{"formula": "clean Si0.5Ge0.5(100) with the p(2×2) buckled-dimer reconstruction", "case": "one impact of a neutral 50 eV Ar atom, incident along the normal, aimed at a point 0.1 Å from the highest atom, which is Ge, on a line that passes 0.09 Å from Ge at the top and 1.84 Å from Ge 1.7 Å below the top, slab at 0 K", "xc": "r2SCAN molecular dynamics", "remark": "the slab is thin for this impact; one trajectory, not a mean", "max. Ar depth relative to the highest host atom (positive below, negative above) [Å]": -1.11}